[DFT-PBEsol] Zn2CdC3N6 (C2/m): formation enthalpy = 0.0 eV per atom
[DFT-r2SCAN] BaSrSn (F-43m): formation enthalpy = -0.7 eV per atom
[PET-MAD-S 1.6 (machine-learned potential)] Sb4AlN5 (I-4m2): formation enthalpy = 0.4 eV per atom
[SCAN] PtNi2Si (I4/mcm) (remark: doubtful: it includes the strain energy of another functional's geometry): formation enthalpy = -0.6 eV per atom
[DFT-r2SCAN] MoWC2 (P-1): formation enthalpy = 0.3 eV per atom
[DFT-PBEsol] ZnGa2GeN4 (Pm): formation enthalpy = -0.4 eV per atom
[DFT-r2SCAN] Mg2SiSn (I4/mmm): formation enthalpy = 0.1 eV per atom
[DFT-HSE06] Sc2Te (P6_3/mmc) (remark: doubtful: it includes the strain energy of another functional's geometry): formation enthalpy = -0.7 eV per atom
[r2SCAN+rVV10] Nb2CrZn (P4/mmm): formation enthalpy = 0.1 eV per atom
[rSCAN] Zr3O (R-3c): formation enthalpy = -1.6 eV per atom
[DFT (LDA)] Co2Ni2GeTi (P4mm) (remark: doubtful: it includes the strain energy of another functional's geometry): formation enthalpy = -0.2 eV per atom
[DFT-r2SCAN] La2Hf2O7 (C2/m): formation enthalpy = -3.8 eV per atom
[DFT-r2SCAN] Cd4SiGeO8 (F-43m): formation enthalpy = -1.7 eV per atom
[optPBE-vdW] RbZnInBr6 (P312): formation enthalpy = -1.3 eV per atom
[DFT-r2SCAN] Ca2CoPt3 (R-3m) (remark: not the ground state): formation enthalpy = -0.8 eV per atom
[r2SCAN+rVV10] TaWV2S8 (P3m1) (remark: doubtful: it includes the strain energy of another functional's geometry): formation enthalpy = -1.1 eV per atom
[DFT-r2SCAN] Mo3B2 (P4/mbm): formation enthalpy = -0.4 eV per atom
[DFT-PBEsol] CsYCdI6 (P312): formation enthalpy = -1.4 eV per atom
[r2SCAN+rVV10] TiNiAl2 (Cmcm): formation enthalpy = -0.5 eV per atom
[DFT-r2SCAN] Hf3SnC (Pm-3m): formation enthalpy = -0.5 eV per atom
[r2SCAN+SOC] Ti4CdC2P (P-6m2): formation enthalpy = -0.9 eV per atom
[DFT-HSE06] Mn2SiMoC4 (P3m1): formation enthalpy = 0.5 eV per atom
[LAK] Si4GePd3 (R3) (remark: doubtful: it includes the strain energy of another functional's geometry): formation enthalpy = 0.2 eV per atom
[SOGGA] CdHg3Te2Se2 (C2): formation enthalpy = -0.2 eV per atom